Calculated properties

r²SCAN run on Pb2ZrTiO6 [P4mm], interstitial Cl finished: ΔM_tot of the cell on adding one Cl atom = 1 μ_B
r²SCAN run on Cd₃V₂O₈ [Pmc2₁], neutral O-site vacancy, oxygen-rich environment finished: formation energy = 4.13 eV
r²SCAN run on Sr3Y(BO3)3 [R-3], interstitial N (remark: with the framework broken) finished: binding energy of a single interstitial N atom = -3.70 eV
r2SCAN+U run on ZrMoO₄ [P2/c] finished: density = 5.76 g/cm3, energy above the convex hull of competing phases = 75 meV/atom
r2SCAN+rVV10 run on Li₂Cu₂ZrSe₄ [C2/m] finished: net magnetization = 0.00 Bohr magnetons per atom
r2SCAN+rVV10 run on Al₂(CN₂)₃ [R3̄c] finished: density = 2.51 g/cm3, energy above the convex hull of competing phases = 58 meV/atom, cohesion energy = 5.97 eV per atom
r²SCAN run on RbIn [R3̄m] (remark: the magnetic order is undecided) finished: net magnetization = 0.04 Bohr magnetons per atom
r²SCAN run on LaAg₂Cd [Fm3̄m] finished: formation energy from the elements = -0.27 eV per atom
r²SCAN run on Fe₅Co₆Al(101) surface [Immm] finished: vacuum work function = 4.37 eV
r²SCAN run on CeMnRuGe₂ [I4̄m2] finished: volume per atom = 18.2 Å³/atom
r²SCAN run on AgMg₂InSe₄ [Cm] finished: density = 4.50 g/cm3, energy above the convex hull of competing phases = 27 meV/atom, cohesion energy = 3.33 eV per atom
HSE06 run on Mg₂ZnP₂ [P3m1] finished: calculated direct gap E_g^dir = 2.24 eV
a hydrogen-like model (on r2SCAN+rVV10's band mass) run on Sb₂Se₂S [R3̄m], Br substitutional on Se (remark: a hydrogen-like estimate) finished: donor level below the CBM = 0.00 eV, depth of the deepest CTL from the closest band edge = 0.00 eV
r²SCAN run on AgHf₄N₃ [R3̄m], neutral N-site vacancy, nitrogen-rich environment finished: formation energy = 3.70 eV
r²SCAN run on ZnBeS₂ [I4̄2d] finished: calculated direct gap E_g^dir = 3.56 eV
r2SCAN+rVV10 run on face-centered cubic Pb(211) surface finished: vacuum work function = 3.84 eV; vs measured: Pb (Fm-3m): work function = 4.18 eV